{"formula": "Al2SeS", "sg": "P-6m2", "case": "neutral Al vacancy (next to 1 Al and 3 S), 32-atom cell, from the pure elements", "xc": "r2SCAN+D3(BJ)", "remark": "doubtful: it includes the strain energy of another functional's geometry", "formation energy E_f [eV]": 3.4}
{"formula": "ordered Sc0.6In0.4N", "sg": "C2/m", "case": "(100)-oriented surface, 18.4 Å film", "xc": "PET-OMAD-S (machine-learned potential)", "surface energy per unit area [J/m2]": 2.4}
{"formula": "B20 AlPt", "xc": "PBE", "atomic volume [Å^3/atom]": 15}
{"formula": "Pb3Ba", "sg": "R-3m", "case": "(0001)-oriented surface, 5.7 Å film", "xc": "r2SCAN", "remark": "doubtful: it includes the strain energy of another functional's geometry", "surface energy per unit area [J/m2]": 0.3}
{"formula": "Al2InN3", "sg": "P3m1", "case": "(11-20)-oriented surface, 4.9 Å film", "xc": "PBE", "surface energy per unit area [J/m2]": 1.7}
{"formula": "NiCoRuGe6", "sg": "P3m1", "case": "indium atom occupying a germanium lattice site (next to 1 Co, 6 Ge and 3 Ru), 1 in 24", "xc": "r2SCAN", "DOS within ~0.4 eV of E_F [states/eV per atom]": 0.373}
{"formula": "AlScO3", "sg": "R3c", "xc": "PBEsol", "lattice parameter a [Å]": 5.070, "lattice constant c [Å]": 13.14, "mass per unit volume [g cm⁻³]": 4.085, "mean NN distance [Å]": 1.913, "average distance from Al to its 6 nearest neighbors [Å]": 1.921, "experiment": "AlScO3 (perovskite, Pnma): density = 4.28 g/cm³"}
{"formula": "Ga4In4As7P", "sg": "Pm", "xc": "PET-OMAD-S+D3(BJ) (machine-learned potential)", "heat of formation [eV per atom]": -0.2}
{"formula": "α-quartz SiO2", "sg": "P3121", "xc": "TPSS", "computed band gap E_g [eV]": 6.0, "experiment": "band gap = 9.0 eV (quartz, approximate)"}
{"formula": "Mg3FCl5", "sg": "P3m1", "case": "neutral chlorine interstitial, 36-atom cell", "xc": "LDA", "net spin magnetisation per cell [μ_B]": 1, "maximum site-projected spin moment [μ_B]": 0.488}
{"formula": "B2 RhFe", "case": "(110)-oriented surface, 6.3 Å film", "xc": "PBEsol", "mean NN distance [Å]": 2.532, "geometric slab thickness excluding atomic radii [Å]": 4.268, "minimum nearest-neighbour distance [Å]": 2.493}
{"formula": "Cu4AuY", "sg": "F-43m", "case": "scandium atom occupying an yttrium lattice site, 1 in 4", "xc": "PBE", "lattice parameter a [Å]": 7.108, "average distance from the dopant site to its 16 nearest neighbors [Å]": 2.943, "change in average atomic volume [%]": -1.592}
{"formula": "WGeSi", "sg": "I4mm", "case": "Hf substituting for W, 1 in 9", "xc": "PBE", "DOS within ~0.4 eV of E_F [states/eV per atom]": 0.257}
{"formula": "GaRhLi2", "sg": "F-43m", "case": "neutral missing lithium atom (next to 4 Li and 4 Rh), 32-atom cell", "xc": "PBE", "DOS within ~0.4 eV of E_F [states/eV per atom]": 0.330}
{"formula": "Ta2PdS6", "sg": "C2/m", "xc": "PBE+D3(BJ)", "DOS within ~0.2 eV of E_F [states/eV per atom]": 0.144}
{"formula": "Rb2SnO2", "sg": "P212121", "case": "(100) surface, 11.8 Å film", "xc": "r2SCAN+D3(BJ)", "computed smallest direct gap [eV]": 2.336}